First-principles data

formula & space group & system & method & remark & peak τ-scaled power factor σS²/τ at room temperature [×10¹⁰ W/(m K² s)] & peak τ-scaled power factor σS²/τ at 600 K [×10¹⁰ W/(m K² s)] & peak τ-scaled power factor σS²/τ at 900 K [×10¹⁰ W/(m K² s)] \\
\hline
ScAlCO & R-3m, No. 166 & conduction-band electrons & HSE06 + SOC & - & 20 & 44 & 66 \\
CsK(ClO4)2 & R-3m & holes & HSE06 + SOC & The holes are so heavy that they may hop rather than move in bands, which the calculation assumes & 9.6 & 9.0 & 7.5 \\
CaY2S4 & Pnma, No. 62 & p-type transport & HSE06 + SOC & - & 5.6 & 12 & 17 \\
Ca2InVO6 & P2_1/c, No. 14 & conduction-band electrons & r²SCAN + SOC & - & 9.8 & 15 & 15 \\
BaSr2O3 & P-3m1, No. 164 & conduction-band electrons & r²SCAN + SOC & - & 11 & 30 & 51 \\
KBiP2S6 & P2_1, No. 4 & conduction-band electrons & r²SCAN + SOC & - & 5.7 & 8.4 & 9.0 \\
ordered Mg0.5Cd0.5Se & Pmc2_1, No. 26 & conduction-band electrons & r²SCAN + SOC & - & 1.7 & 4.6 & 8.3 \\
MoAlB MAB phase & - & conduction-band electrons & r²SCAN + SOC & The undoped crystal's own electrons and holes change the coefficient by 10 μV/K or more up to 10²¹ per cm³ at 300 K, up to 10²¹ at 600 K and up to 10²¹ at 900 K, and the second set's often at heavier doping and lower temperature too. Those values hang on the overlap, and on giving electrons and holes the same relaxation time. r2SCAN can close a real gap. HSE06 gives these bands no gap & 2.9 & 6.6 & 8.0 \\